Simulation summary

crystal  space group  theory  result
ScAg2Au  I-4m2  r2SCAN  zz component of the Au electric-field-gradient tensor in its principal axis system -9.74 ×10²¹ V/m²; Au quadrupolar asymmetry parameter η_Q 0.00
Y2ScPt2  P4/mbm  r2SCAN  zz component of the Pt electric-field-gradient tensor in its principal axis system -12.0 ×10²¹ V/m²; Pt quadrupolar asymmetry parameter η_Q 0.17
C12H10Br4Hg2N4  P-1  r²SCAN+rVV10  zz component of the Hg electric-field-gradient tensor in its principal axis system -30.5 ×10²¹ V/m²; Hg quadrupolar asymmetry parameter η_Q 0.59; magnitude of the Hg quadrupole coupling constant 285 MHz; highest Hg NQR frequency 151 MHz
HgBiSb  I4mm  r²SCAN+rVV10  zz component of the Hg electric-field-gradient tensor in its principal axis system -0.87 ×10²¹ V/m²; Hg quadrupolar asymmetry parameter η_Q 0.00; magnitude of the Hg quadrupole coupling constant 8.11 MHz; highest Hg NQR frequency 4.06 MHz
thiospinel CuIr2S4  -  r2SCAN  zz component of the Ir electric-field-gradient tensor in its principal axis system -11.2 ×10²¹ V/m²; Ir quadrupolar asymmetry parameter η_Q 0.00; magnitude of the Ir quadrupole coupling constant 221 MHz; highest Ir NQR frequency 110 MHz
MnIrAl2  I4/mmm  r2SCAN  zz component of the Ir electric-field-gradient tensor in its principal axis system 17.3 ×10²¹ V/m²; Ir quadrupolar asymmetry parameter η_Q 0.00
Ca3PtZn8  R-3m  r2SCAN  zz component of the Pt electric-field-gradient tensor in its principal axis system -9.66 ×10²¹ V/m²; Pt quadrupolar asymmetry parameter η_Q 0.00
ordered LaGe0.5Si0.5  Pmc21  r2SCAN  zz component of the Ge electric-field-gradient tensor in its principal axis system -9.84 ×10²¹ V/m²; Ge quadrupolar asymmetry parameter η_Q 0.56; magnitude of the Ge quadrupole coupling constant 46.6 MHz; highest Ge NQR frequency 7.57 MHz; zz component of the Si electric-field-gradient tensor in its principal axis system -4.06 ×10²¹ V/m²; Si quadrupolar asymmetry parameter η_Q 0.58
SrCaAu2Zn2  P-3m1  r2SCAN  zz component of the Au electric-field-gradient tensor in its principal axis system 23.8 ×10²¹ V/m²; Au quadrupolar asymmetry parameter η_Q 0.00; magnitude of the Au quadrupole coupling constant 315 MHz; highest Au NQR frequency 158 MHz
RhPtZnGa  Pmmm  r2SCAN  zz component of the Pt electric-field-gradient tensor in its principal axis system 19.8 ×10²¹ V/m²; Pt quadrupolar asymmetry parameter η_Q 0.43
TiRhIr6  Fm-3m  r2SCAN  zz component of the Ir electric-field-gradient tensor in its principal axis system 8.02 ×10²¹ V/m²; Ir quadrupolar asymmetry parameter η_Q 0.15; magnitude of the Ir quadrupole coupling constant 158 MHz; highest Ir NQR frequency 79.4 MHz
BaIr2Al3  Cmcm  r2SCAN  zz component of the Ir electric-field-gradient tensor in its principal axis system -32.3 ×10²¹ V/m²; Ir quadrupolar asymmetry parameter η_Q 0.02
Ir2Ge5  C2/c  r2SCAN  zz component of the Ir electric-field-gradient tensor in its principal axis system 18.5 ×10²¹ V/m²; Ir quadrupolar asymmetry parameter η_Q 0.60; magnitude of the Ir quadrupole coupling constant 365 MHz; highest Ir NQR frequency 193 MHz
Ni6Pt  C2/m  r2SCAN  zz component of the Pt electric-field-gradient tensor in its principal axis system -10.0 ×10²¹ V/m²; Pt quadrupolar asymmetry parameter η_Q 0.36
Tm4Ir7Ge6  Im-3m  r2SCAN  zz component of the Ge electric-field-gradient tensor in its principal axis system 0.32 ×10²¹ V/m²; magnitude of the Ge quadrupole coupling constant 1.53 MHz; highest Ge NQR frequency 0.255 MHz
CaAgAu  Pnma  r2SCAN  zz component of the Au electric-field-gradient tensor in its principal axis system 18.3 ×10²¹ V/m²; Au quadrupolar asymmetry parameter η_Q 0.99; magnitude of the Au quadrupole coupling constant 242 MHz; highest Au NQR frequency 140 MHz
Ir2Pt  P-3m1  r2SCAN  zz component of the Ir electric-field-gradient tensor in its principal axis system 2.18 ×10²¹ V/m²; Ir quadrupolar asymmetry parameter η_Q 0.00; magnitude of the Ir quadrupole coupling constant 43.1 MHz; highest Ir NQR frequency 21.6 MHz; zz component of the Pt electric-field-gradient tensor in its principal axis system 2.98 ×10²¹ V/m²; Pt quadrupolar asymmetry parameter η_Q 0.00
HgSn2I4  R-3m  r²SCAN+rVV10  zz component of the Hg electric-field-gradient tensor in its principal axis system -2.10 ×10²¹ V/m²; Hg quadrupolar asymmetry parameter η_Q 0.00; magnitude of the Hg quadrupole coupling constant 19.6 MHz; highest Hg NQR frequency 9.81 MHz
Ba2Ir2In  C2/c  r2SCAN  zz component of the Ir electric-field-gradient tensor in its principal axis system -10.5 ×10²¹ V/m²; Ir quadrupolar asymmetry parameter η_Q 0.65
La5Ag4Au  P4/mmm  r2SCAN  zz component of the Au electric-field-gradient tensor in its principal axis system -3.13 ×10²¹ V/m²; Au quadrupolar asymmetry parameter η_Q 0.00; magnitude of the Au quadrupole coupling constant 41.3 MHz; highest Au NQR frequency 20.7 MHz
YAuSb  P63/mmc  r2SCAN  zz component of the Au electric-field-gradient tensor in its principal axis system -7.25 ×10²¹ V/m²; Au quadrupolar asymmetry parameter η_Q 0.00; magnitude of the Au quadrupole coupling constant 95.9 MHz; highest Au NQR frequency 47.9 MHz
AuSn3Te2  I4/mmm  r²SCAN+rVV10  zz component of the Au electric-field-gradient tensor in its principal axis system -11.9 ×10²¹ V/m²; Au quadrupolar asymmetry parameter η_Q 0.00; magnitude of the Au quadrupole coupling constant 157 MHz; highest Au NQR frequency 78.4 MHz
Bi6AuO12  R-3  r2SCAN  zz component of the Au electric-field-gradient tensor in its principal axis system 2.11 ×10²¹ V/m²; Au quadrupolar asymmetry parameter η_Q 0.00
LaIrSi  P213  r2SCAN  zz component of the La electric-field-gradient tensor in its principal axis system 0.37 ×10²¹ V/m²; magnitude of the La quadrupole coupling constant 1.87 MHz; highest La NQR frequency 0.400 MHz; zz component of the Ir electric-field-gradient tensor in its principal axis system 37.4 ×10²¹ V/m²; Ir quadrupolar asymmetry parameter η_Q 0.00